Calculated properties

MACE-MPA-0 (machine-learned potential) run on tetragonal zinc mercury selenide ZnHg4Se5 (I-4, no. 82) finished: elastic stiffness coefficient c44 = 22.37 GPa, isotropic Poisson ratio (VRH) = 0.349, longitudinal acoustic velocity (polycrystalline average) = 2.919 km s⁻¹, transverse acoustic velocity vT in polycrystalline form = 1.405 km s⁻¹, elastic-constant Debye temperature TD = 152.4 K